Calculated properties

DFT-HSE06 run on orthorhombic Zr3Ni intermetallic (space group Cmcm), (100) facet, t_film = 8.0 Å finished: mean density of states in a window of roughly ±0.2 eV centred on EF = 0.680 states/eV per atom
DFT-HSE06 run on Au2Ag3Cu2 (space group Cmmm), (100) surface, 10.2 Å film finished: mean density of states in a window of roughly ±0.2 eV centred on EF = 0.236 states/eV per atom
DFT-r2SCAN run on tetragonal Ta3Mo intermetallic (space group I4/mmm), (100) facet, t_film = 4.6 Å finished: mean density of states in a window of roughly ±0.2 eV centred on EF = 1.326 states/eV per atom
SOGGA run on CoAu2Zn5 intermetallic, thin (100)-oriented layer, roughly 8 angstroms thick, using the ordered phase's crystallographic axes, outermost gold atoms replaced by silver finished: mean density of states in a window of roughly ±0.2 eV centred on EF = 0.373 states/eV per atom, spin polarization around the Fermi energy = -27.14 %, largest on-site spin moment = 0.590 μB
TM run on (110)-oriented tetragonal ordered Hf0.2Ti0.8N surface (space group I4/mmm), t_film = 4.3 Å (remark: doubtful) finished: mean density of states in a window of roughly ±0.2 eV centred on EF = 0.548 states/eV per atom
DFT-HSE06 run on orthorhombic TaNi5 intermetallic (space group Cmmm), (100) facet, t_film = 9.0 Å finished: mean density of states in a window of roughly ±0.2 eV centred on EF = 0.422 states/eV per atom
DFT-r2SCAN run on (100)-oriented monoclinic GeSc5Te5 surface (space group C2/m), t_film = 6.0 Å finished: mean density of states in a window of roughly ±0.2 eV centred on EF = 0.515 states/eV per atom
mBEEF run on (10-10)-oriented hexagonal scandium sulfide Sc2S surface (space group P6_3/mmc), t_film = 14.8 Å finished: mean density of states in a window of roughly ±0.2 eV centred on EF = 1.192 states/eV per atom
HISS run on hexagonal Pd3In intermetallic (space group P6_3/mmc), (0001) facet, t_film = 15.9 Å (remark: doubtful) finished: mean density of states in a window of roughly ±0.2 eV centred on EF = 0.243 states/eV per atom
DFT-HSE06 run on WMoRu6 (space group P-3m1), (10-11) surface, 8.3 Å film finished: mean density of states in a window of roughly ±0.2 eV centred on EF = 0.693 states/eV per atom
TASK run on (110)-oriented L21 GeRu2Ti surface, t_film = 10.6 Å finished: mean density of states in a window of roughly ±0.2 eV centred on EF = 0.378 states/eV per atom
DFT-PBEsol run on trigonal AgCu3Al2 intermetallic (space group P3m1), (11-20) facet, t_film = 5.5 Å (remark: doubtful: this method may have relaxed the cell to another structure than the given one) finished: mean density of states in a window of roughly ±0.2 eV centred on EF = 0.335 states/eV per atom
DFT-HSE06 run on trigonal MgIr2Sn2 intermetallic (space group P-3m1), (11-20) facet, t_film = 8.9 Å finished: mean density of states in a window of roughly ±0.2 eV centred on EF = 0.380 states/eV per atom
r2SCAN+rVV10 run on monoclinic Ti3Cu2Al4 intermetallic (space group C2/m) finished: mean density of states in a window of roughly ±0.2 eV centred on EF = 0.547 states/eV per atom
DFT-r2SCAN run on LaRuSn3 (space group I4mm) finished: mean density of states in a window of roughly ±0.2 eV centred on EF = 0.405 states/eV per atom
DFT-r2SCAN run on tetragonal Zr4WZn3 intermetallic (space group P4/mmm), (110) facet, t_film = 9.5 Å finished: mean density of states in a window of roughly ±0.2 eV centred on EF = 0.851 states/eV per atom
r2SCAN+SOC run on NbPt3 (space group Pmmn), (100) surface, 4.6 Å film finished: mean density of states in a window of roughly ±0.2 eV centred on EF = 0.804 states/eV per atom
DFT-r2SCAN run on tetragonal La4PdNi intermetallic (space group P4/mcc), (101) facet, t_film = 4.7 Å finished: mean density of states in a window of roughly ±0.2 eV centred on EF = 1.281 states/eV per atom
optB86b-vdW run on orthorhombic Cu2ZnAl2 intermetallic (space group Pmmn) finished: mean density of states in a window of roughly ±0.2 eV centred on EF = 0.231 states/eV per atom
BEEF-vdW run on YPdBC (space group P4/nmm), (100) surface, 9.3 Å film finished: mean density of states in a window of roughly ±0.2 eV centred on EF = 0.242 states/eV per atom
HISS run on rhombohedral Y4Ag2ZnAl intermetallic (space group R-3m), (10-10) facet, t_film = 7.3 Å finished: mean density of states in a window of roughly ±0.2 eV centred on EF = 0.687 states/eV per atom
DFT (LDA) run on (110)-oriented tetragonal In2SbSe surface (space group P4/mmm), t_film = 14.8 Å finished: mean density of states in a window of roughly ±0.2 eV centred on EF = 0.297 states/eV per atom
DFT-PBEsol run on hexagonal PtNi2Cu3 intermetallic (space group P-6m2), (11-20) facet, t_film = 3.9 Å finished: mean density of states in a window of roughly ±0.2 eV centred on EF = 1.102 states/eV per atom, spin polarization around the Fermi energy = -51.17 %, largest on-site spin moment = 0.654 μB
DFT-PBEsol run on Zr3NbN3 (space group Cmcm), (010) surface, 9.0 Å film finished: mean density of states in a window of roughly ±0.2 eV centred on EF = 0.567 states/eV per atom